DFT results

At the HSE06 level, interstitial O near the interface of amorphous HfO2 on amorphous InGaZn4O7 (2.4 Å into the amorphous HfO2 from interface 1, bonded to 3 Hf + 1 O at charge +2, bonded to 4 Hf at charge -2) (remark: one site in one model; the defect moves or rebonds away from this site) shows a net spin moment, q = +2 of 0.00 μ_B, a shortest bond distance from the O atom, to a neighboring O, charge state +2 of 1.443 Å and a partial charge of the oxygen atom from intrinsic atomic orbitals, charge state +2 of -0.39 e.
At the HSE06 level, an O vacancy with added H near the interface of SiO2 on the polar faces of 4H-SiC (0.7 Å into the amorphous SiO2 from interface 2, the C face, (000-1), of 4H-SiC against SiO2) (remark: one site in one model) shows a net spin moment, q = 0 of 1 μ_B, a nearest-neighbour distance of the H atom (H–C), q = 0 of 1.096 Å, a partial charge of the hydrogen atom from intrinsic atomic orbitals, charge state 0 of 0.21 e and a largest Hirshfeld-projected spin on any one atom, an Si atom, charge state 0 of 0.68 μ_B.
At the HSE06 level, Ga on As's site near the interface of Al2O3 on As-terminated GaAs(001) (6.5 Å into the GaAs from interface 2, the lower As-terminated (001) face of GaAs against Al2O3, at a site bonded to 4 Ga) (remark: one site in one model) shows a net spin moment, q = -1 of 1 μ_B, a shortest bond distance from the Ga atom, to a neighboring Ga, charge state -1 of 2.391 Å, a partial charge of the gallium atom from intrinsic atomic orbitals, charge state -1 of -0.27 e and a largest Hirshfeld-projected spin on any one atom, an Ga atom, charge state -1 of 0.22 μ_B.
At the HSE06 level, an O vacancy whose neighbors include 2 N in place of 2 O, near the interface of a-Al2O3 on a-InGaZnO4 (2.4 Å into the amorphous InGaZnO4 from interface 1) (remark: one site in one model; involves a charge at which two N have bonded as N2 or its anion) shows a net spin moment, q = +6 of 0.00 μ_B.
At the HSE06 level, a Si dangling bond (backed by two Si and one O) with added OH near the interface of SiO2 on Si(001) (1.3 Å into the Si from interface 1) (remark: one site in one model; its depth differs with its charge) shows a net spin moment, q = 0 of 0.00 μ_B.
At the HSE06 level, an N vacancy with added H near the interface of SiO2 on the polar faces of GaN (5.9 Å into the GaN from interface 2, the N face, (000-1), of GaN against SiO2) (remark: one site in one model; the passivant doesn't stay bonded at the defect; its depth differs with its charge) shows a net spin moment, q = +4 of 0.00 μ_B, a nearest-neighbour distance of the H atom (H–N), q = +4 of 1.014 Å and a partial charge of the hydrogen atom from intrinsic atomic orbitals, charge state +4 of 0.27 e.
According to HSE06, a Ge dangling bond (backed by two O and one Ge) with added Cl near the interface of GeO2 on Ge(001) (model 2) (1.2 Å into the amorphous GeO2 from interface 1) (remark: one site in one model) has a net spin moment, q = 0 of 0.00 μ_B, a nearest-neighbour distance of the Cl atom (Cl–Ge), q = 0 of 2.128 Å and a partial charge of the chlorine atom from intrinsic atomic orbitals, charge state 0 of -0.22 e.
According to HSE06, interstitial H near the interface of Hf0.5Zr0.5O2/SiO2 on Si(001) (1.7 Å into the amorphous SiO2 from interface 2, the first interface of SiO2 with Hf0.5Zr0.5O2, bonded to 1 O at charge +1, bonded to 2 Hf at charge -1) (remark: one site in one model) has a net spin moment, q = +1 of 0.00 μ_B, a nearest-neighbour distance of the H atom (H–O), q = +1 of 0.971 Å and a partial charge of the hydrogen atom from intrinsic atomic orbitals, charge state +1 of 0.41 e.
At the HSE06 level, an O vacancy near the interface of HfSiO4 on Si(001) (2.7 Å into the amorphous HfSiO4 from interface 1, the upper (001) face of Si against HfSiO4, at a site bonded to 2 Hf + 1 Si) (remark: one site in one model) shows a net spin moment, q = +1 of 1 μ_B, a d(Hf–Hf), shortest across the vacancy in the +1 charge state of 3.38 Å and a largest Hirshfeld-projected spin on any one atom, an Hf atom, charge state +1 of 0.43 μ_B.
According to HSE06, Nb on Mo's site beside F on S's site in free-standing monolayer 2H-MoS2 (remark: such sites, shapes and spins missed their lab check) has a total magnetic moment (spin only) in charge state +1 of 1 μ_B, a nearest-neighbor Nb–F distance in charge state +1 of 2.17 Å, a Bader charge on Nb (q = +1) of 1.79 e, a nearest-neighbor F–Nb distance in charge state +1 of 2.17 Å, a Bader charge on F (q = +1) of -0.73 e and a total magnetic moment (spin only) in charge state 0 of 0.0 μ_B.
According to HSE06, O vacancy with added N near the amorphous HfO2/amorphous SiO2 interface (model 2) (0.3 Å into the amorphous HfO2 from interface 1) (remark: one site in one model) has a net spin moment, q = 0 of 1 μ_B, a nearest-neighbour distance of the N atom (N–Si), q = 0 of 1.719 Å, a partial charge of the nitrogen atom from intrinsic atomic orbitals, charge state 0 of -0.78 e and a largest Hirshfeld-projected spin on any one atom, an N atom, charge state 0 of 0.75 μ_B.
At the HSE06 level, an Al vacancy near the interface of pseudomorphic Al0.5Ga0.5N on GaN(0001) (6.0 Å into the Al0.5Ga0.5N from interface 2, the N face, (000-1), of GaN against Al0.5Ga0.5N, at a site bonded to 4 N) (remark: one site in one model; the defect moves or rebonds away from this site) shows a net spin moment, q = +2 of 1 μ_B, a d(N–N), shortest across the vacancy in the +2 charge state of 1.42 Å and a largest Hirshfeld-projected spin on any one atom, an N atom, charge state +2 of 0.58 μ_B.